optB86b-vdW on r2SCAN geometries run on W (space group Im-3m), vacancy-mediated migration of Mo, substituting for W, as a complex with a vacant W site (remark: the same calculation in r2SCAN missed its lab check on differences between solutes) finished: Q with thermal equilibrium vacancies = 4.96 eV, Q at fixed vacancy concentration = 1.69 eV
r2SCAN+rVV10 run on m-phase Hf0.5Zr0.5O2 (P21/c) containing scandium at 6.25% and tantalum at 6.25% of all cations, zero stress, one Hf14Zr14Sc2Ta2O64 special quasirandom structure (SQS) (remark: not checked against measurements) finished: calculated energy gap (counting any defect levels) = 4.0 eV
optB88-vdW on rev-vdW-DF2 geometries run on (100)-oriented germanium (2x1 reconstruction, each dimer atom passivated by one hydrogen atom), ordered monolayer of the alkene C20H40 (Ge-H* + R-CH=CH2 → Ge-CH2CH2R*, R = octadecyl), 3.13 molecules/nm², 1 per cell (remark: not checked against measurements) finished: energy change per molecule on reaction of the gas with the uncoated surface (negative if energy is released) = -3.50 eV
r2SCAN meta-GGA run on O vacancy near the interface of monoclinic-phase HfO2(001) on an amorphous SiO2 layer, 2.2 Å into the amorphous SiO2 from interface 1, total charge 0, reaction: among the atoms of Si-Si + a free H atom, a step that breaks Si-Si and Si-O and forms Si-H (remark: one path at one site in one model; a more direct path may be much lower; the start is hardly a minimum; not checked against measurements) finished: forward activation energy = 0.03 eV
transition-state theory on rev-vdW-DF2//r2SCAN+rVV10 run on amorphous Si3N4 with surface densities of 4.3 NH2 and 4.3 NH per nm², reaction N-H* + MoOF4 → N-MoOF3* + HF, 1.16 nm² supercell, gas pressure 10 Pa (remark: this method missed its lab check on sticking probabilities; its edge-sharing tetrahedra may be unusually reactive; one patch of a glass that a learned potential made; the slab has a lower form; with estimated vibrations) finished: base-10 logarithm of the reverse rate coefficient in s⁻¹ at 250 °C = 10.2, log10 of the reaction probability at 250 °C = 0.0
a collision-limit estimate on ωB97M(2)//PBE0-D3(BJ) run on gas-phase reaction ScCl2(NEtMe) → ScCl2 + NEtMe (remark: not checked against measurements) finished: upper-limit estimate of log10(k_∞ / s⁻¹) at T = 200 °C = -22.4, upper-limit estimate of log10(k_∞ / s⁻¹) at T = 300 °C = -15.1, upper-limit estimate of log10(k_∞ / s⁻¹) at T = 400 °C = -10.0
r2SCAN-D4//ωB97X-D3(BJ) run on gas-phase dissociation Ti(MeCp)Cl3 → Ti(MeCp)Cl2 + Cl (remark: not checked against measurements) finished: bond strength (BDE, 0 K) = 3.89 eV
PBEsol (partly with r2SCAN force constants) + T-matrix and Boltzmann transport run on diamond cubic Si (space group Fd-3m), substitutional Ag (Ag(Si)), defects of charge +1, ignoring scattering from mobile carriers (remark: the same calculation in r2SCAN missed its lab check on dopants that give free carriers; may not be converged in the phonon mesh; rough, as its electronic state depends on the k-points; the force constants are rough; sensitive to a small gap between the defect's levels) finished: defect density required to reduce the lattice thermal conductivity by 10% at 300 K = 9.2e+17 cm⁻³, defect density required to reduce the lattice thermal conductivity by 50% at 300 K = 2.2e+19 cm⁻³
ωB97M-V//ωB97X-D3(BJ) run on the gas-phase dissociation Rh(NH2)(OAc)2⁺ → Rh(NH2)(OAc)⁺ + OAc (remark: not checked against measurements) finished: D(0 K) = 3.24 eV
PBEsol (partly with r2SCAN force constants) + T-matrix and Boltzmann transport run on bixbyite In2O3 (space group Ia-3), P on In's site, C2-symmetric In site, charge +2, no free-carrier scattering, 1e20 defects/cm³ (remark: the same calculation in r2SCAN missed its lab check on dopants that give free carriers; the defect's scattering is probably a little low) finished: phonon thermal conductivity at 300 K with defect-induced force-constant changes but no mass difference = 7.82 W/m-K
r2SCAN-D4//ωB97X-D3(BJ) run on gas-phase dissociative electron attachment e⁻ + SnCl3(SMe) → SnCl2(SMe) + Cl⁻ (remark: not checked against measurements) finished: 0 K thermochemical limit for the reaction = -0.10 eV
transition-state theory on r2SCAN+rVV10 run on non-crystalline SiOₓ of composition x = 1.5 (Si44O66 cell), reaction Si-Si + NH3 → Si-NH2 + H-Si of one molecule with one Si-Si bond, one site selected for a low-lying transition state, d(Si–Si) = 2.42 Å, attacked Si with 2 O and 2 Si neighbors, leaving Si with 2 O and 2 Si, ∠ at the latter = 102°, 111° and 117° from this bond (remark: not checked against measurements; the glass is a bond-switching model; may be several orders of magnitude too high; no tunnelling or back reaction) finished: log₁₀ k (k in s⁻¹, from the reactant complex, 25 °C) = -5.3, lg r at 25 °C (reaction frequency r per bond in s⁻¹, gas uptake equilibrated at 1 bar) = -10.6
RPBE//rev-vdW-DF2 run on reaction N2H4* + F* → NH2NH* + HF* on the Rh(111) surface (remark: not checked against measurements) finished: reaction energy with each species adsorbed separately = -0.42 eV
rev-vdW-DF2 run on bare m-HfO2(001) surface, ordered monolayer of the phosphonic acid C4H11O3P (R-PO(OH)2 → RPO3H* + H*, R = butyl, H* on a surface anion), 3.79 molecules/nm², 1 per cell (remark: includes a rearrangement of the surface) finished: number of gauche torsions along the tails, N_g = 0 per cell, ⟨N_bonds⟩ (molecule–surface) = 3 per molecule, mean d(O_mol–Hf_surf) = 2.29 Å
ωB97M-V//r2SCAN+rVV10 run on amorphous ZrF4 (a-ZrF4), reaction Zr* + F* + HCl(g) → ZrCl* + HF(g) at a top Zr atom (originally bonded to 6 F), cell area 1.39 nm² (remark: not checked against measurements; one site of one small amorphous model) finished: reaction energy ΔE for taking up the ligand = 0.28 eV
r2SCAN meta-GGA run on interstitial O segregated to the tetragonal MoSi2(110)/TiN(111) interface with Ti termination of the TiN, minimum-energy site, areal solute density 1/0.71 nm⁻², commensurate 4:9 surface cells, θ = 0.1°, ε(TiN) = 0.9%, 0.6% (remark: an idealized interface, with no sites tried inside the TiN) finished: distance between the oxygen solute and its closest silicon neighbor = 1.75 Å, distance between the oxygen solute and its closest titanium neighbor = 2.04 Å, distance between the oxygen solute and its closest molybdenum neighbor = 2.23 Å, Bader charge on the O solute atom = -1.57 e, O solute Voronoi volume = 9.4 Å³
PBE0-D3(BJ)/SMD//B3LYP-D4 run on cleavage of the Ge–H bond in the germanium cluster model GeH(GeH3)2–H by HF in aqueous solution, no further explicit waters, etchant at 1 mol/L, direct path with no adduct (remark: this method missed its lab check; ωB97M-V's barriers for Ge and SiGe are far above those from measured etch rates) finished: Gibbs free energy barrier at 25 °C (largest rise from the reactants or any preceding minimum) = 171.7 kJ mol⁻¹, log10 of the reaction rate per bond in 1/s from the Eyring equation at 25 °C with 1 M etchant = -17.3
r2SCAN-D4//ωB97M-V run on gas-phase reaction InCl2(NEtMe) → InCl2(NHMe) + C2H4 (remark: not checked against measurements) finished: enthalpy of activation at 298 K (one step) = 242.2 kJ mol⁻¹
HSE06 on r2SCAN geometries run on a-InGaZnO4 (cooling rate 3 K/ps), O atom (bonded to 1 In and 2 Ga; 2.88 Å from the defect) at an O vacancy holding one H (charge -1; as H on metal; the missing O was bonded to 2 In and 1 Ga; nearest metals Ga at 1.7 Å, In at 1.8 Å, In at 2.2 Å, Ga at 3.3 Å and Zn at 3.5 Å) (remark: such values missed their lab check; a learned potential made the glass; it may ionize in a larger cell; metals trap two of the electrons, and in HSE06 such forms are almost never as stable as charge +1) finished: ¹⁷O quadrupolar coupling constant C_Q = 4.74 MHz
PBE0-D3(BJ)//ωB97X-D3(BJ) run on gas-phase dissociative ionization e⁻ + VO(OMe) → V(OMe) + O⁺ + 2 e⁻ (remark: not checked against measurements) finished: 0 K thermochemical limit for the reaction = 20.01 eV
RPBE run on Mn monomer on Cu(111), not reacted with the substrate (remark: the same calculation in r2SCAN+rVV10 missed its lab check) finished: −E_ads, relative to the free atom (positive for stable adsorption) = 2.04 eV
r2SCAN meta-GGA run on amorphous In-Ga-Zn oxide (In:Ga:Zn = 1:2:1), Ga atom (bonded to 4 O; 2.64 Å from the defect) at an O vacancy (charge +2; the missing O was bonded to 2 In and 1 Ga; nearest metals In at 2.4 Å, Ga at 2.6 Å, Ga at 2.8 Å, In at 3.0 Å and Ga at 3.2 Å) (remark: not checked against measurements; a learned potential made the glass; without the cell's charged background, about 0.2 eV higher per unit of positive charge; with the core hole its sign may differ) finished: initial-state Ga 1s core-level binding energy shift relative to the Ga average in the defect-free film = -0.05 eV, change in the atom's initial-state Ga 1s binding energy on introducing the defect = 0.21 eV
detailed balance with unit sticking on optB88-vdW//rev-vdW-DF2 run on SiCl4 on Ru/Si-terminated RuSi(110) (CsCl prototype) (remark: the same calculation in rev-vdW-DF2 missed its lab check on binding energies) finished: log10 k_des(200 °C) in s⁻¹ = 10.8, log10 k_des(300 °C) in s⁻¹ = 11.6, log10 k_des(400 °C) in s⁻¹ = 12.1
r2SCAN meta-GGA run on amorphous In-Ga oxide (In:Ga = 1:1), In atom (bonded to 5 O; to 6 O without the defect; 2.76 Å from the defect) at an O vacancy holding one H (charge +1; as H on metal; the missing O was bonded to 2 In and 1 Ga; nearest metals Ga at 1.7 Å, In at 2.1 Å, In at 2.8 Å, Ga at 3.1 Å and Ga at 3.2 Å) (remark: not checked against measurements; a learned potential made the glass; without the cell's charged background, about 0.2 eV higher per unit of positive charge; with the core hole its sign may differ) finished: initial-state In 1s core-level binding energy shift relative to the In average in the defect-free film = 0.28 eV, change in the atom's initial-state In 1s binding energy on introducing the defect = 0.32 eV
r2SCAN+rVV10//rev-vdW-DF2 run on solid Al(C11H22N3Si2)(Me)2 (C11H22N3Si2 has SMILES C[Si](C)(C)[N-]c1cccc(N[Si](C)(C)C)n1), molecular crystal, SG P21/c, 4 f.u./primitive cell (remark: the same calculation in rev-vdW-DF2 missed its lab check on differences between like compounds) finished: sublimation energy excluding zero-point and thermal contributions = 119.6 kJ mol⁻¹, sublimation enthalpy at 298 K from the static energy with a −2RT correction = 114.6 kJ mol⁻¹
r2SCAN ΔSCF on r2SCAN+rVV10 geometries run on Al(111) (clean surface), surface Al atom (bonded to 7 Al, and to Cl and Hf of the adsorbate; 0.3 Å above the adsorbate-free surface's top heavy atom) beside intact adsorbed HfCl4, coverage = 0.91/nm2 (remark: its lab check passed, but had no case like this) finished: E_B(Al 2p3/2) (E_F = 0, calibrated to one experimental line) = 73.13 eV, Al 2p3/2 relative binding energy (substrate line set to zero) = 0.48 eV, Al 2p3/2 core-level shift excluding final-state screening, relative to the same line of the substrate = 0.47 eV, Al 2p3/2 final-state shift vs. the substrate line = 0.01 eV
r2SCAN meta-GGA run on Sb substituting for Si at the coincidence interface of tetragonal WSi2(110) with Ti-terminated TiN(111), substituting on the most open Si site, one solute atom per 0.71 nm², matched at 4:9 surface cells, rotated by 0.2°, TiN strained by 1.2% and 0.4% (remark: not checked against measurements; an idealized interface, with no sites tried inside the TiN) finished: energy change on moving the solute from a substitutional site in bulk WSi2 to the segregation site = -0.78 eV
optB88-vdW//rev-vdW-DF2 run on AlH3Cl(ads) → AlH3(ads) + Cl(ads) on Al-terminated Al3Ti(110) (remark: the same calculation in rev-vdW-DF2 missed its lab check) finished: activation energy from the adsorbed reactant = 0.33 eV
B2GP-PLYP-D3(BJ)//ωB97X-D3(BJ) run on gas-phase dissociative ionization e⁻ + Ge(allyl)2 → Ge(allyl) + allyl⁺ + 2 e⁻ (remark: not checked against measurements) finished: 0 K thermochemical limit for the reaction = 10.04 eV
PBE0-D3(BJ)//ωB97X-D3(BJ) run on electron-induced heterolytic cleavage HfCl3(O2CH) → HfCl2(O2CH)⁺ + Cl⁻ in the gas phase (remark: not checked against measurements) finished: 0 K thermochemical limit for the reaction = 8.26 eV
transition-state theory on rev-vdW-DF2//r2SCAN+rVV10 run on amorphous SiO2 with 4.1 OH per 100 Å² of surface, reaction O-[C5H13O2Si]* + HfCp(NMe2)3 → O-Hf(C5H5)(NMe2)2* + [C5H13O2Si]NMe2 (HfCp(NMe2)3 = (cyclopentadienyl)tris(dimethylamido)hafnium) at a full inhibitor layer of trimethoxy(propyl)silane (bound by Si(nPr)(OMe)3 + H* → SiC5H13O2* + CH4O; 2.8 per nm²), 1.45 nm² supercell, gas pressure 10 Pa (remark: not checked against measurements; from a constrained structure, not a true saddle; one patch of a glass that a learned potential made; the slab has a lower form; with estimated vibrations) finished: log10(k/s⁻¹) from the adsorbed state at 250 °C = -34.4
a collision-limit estimate on PBE0-D3(BJ) run on the gas-phase reaction [Sr(OiPr)2]2 → 2 Sr(OiPr)2 (remark: not checked against measurements) finished: upper-limit estimate of log10(k_∞ / s⁻¹) at T = 200 °C = -5.8, upper-limit estimate of log10(k_∞ / s⁻¹) at T = 300 °C = -1.0, upper-limit estimate of log10(k_∞ / s⁻¹) at T = 400 °C = 2.4